Simulation summary

Compound & Case & Method & Remark & Result \\
\hline
pseudomorphic Cu overlayer on Au(110) & - & RPBE & the same calculation in r2SCAN+rVV10 missed its lab check on wetting; two layers have merged into one denser, buckled layer; includes a change of the substrate itself; a form with a torn or sheared substrate is lower & layer 2 addition energy per atom, relative to the equilibrium bulk metal 0.42 eV \\
Si-I & Ti hopping between interstitial positions, path: the lowest for long-range travel, charge 0 & GGA-PBEsol & an unconfirmed saddle & migration energy 1.98 eV \\
hexagonal BN & N-site Cl (ClN) & DD-RSH-CAM & - & nearest-neighbor Cl-B distance (charge state +2) 1.86 Å; off-center displacement of Cl (charge state +2) 0.71 Å; nearest-neighbor Cl-B distance (charge state +1) 1.85 Å; off-center displacement of Cl (charge state +1) 1.00 Å; nearest-neighbor Cl-B distance (charge state 0) 1.81 Å; off-center displacement of Cl (charge state 0) 1.35 Å \\
amorphous AlN network & one Ne atom & transition-state theory on rev-vdW-DF2 on r²SCAN+rVV10 geometries & not checked against measurements; a learned potential made the glass; uncertain by an order of magnitude or more; a real film may be far more permeable & log10 of the permeability coefficient in mol/(m·s·Pa) at infinite dilution and 25 °C, median over 5 simulation cells -86.3; log10 of the permeability coefficient in mol/(m·s·Pa) at infinite dilution and 200 °C, median over 5 simulation cells -59.7; log10 of the permeability coefficient in mol/(m·s·Pa) at infinite dilution and 400 °C, median over 5 simulation cells -46.2 \\